La2O3 (space group R-3c) by MVS → calculated smallest direct gap 4.747 eV [expt.: La2O3 (C-form, Ia-3): optical gap = 5.6 eV (film, onset of strong absorption, UV absorption edge)]